Calculations on orthorhombic CdAg2GeS4 in Pna2_1, #33 with r2SCAN meta-GGA yield a temperature coefficient of the conduction band edge at room temperature (fixed lattice) of -0.13 meV/K, a CBM ZPR (fixed lattice) of -39 meV and a conduction band edge shift at room temperature (fixed lattice) of -63 meV.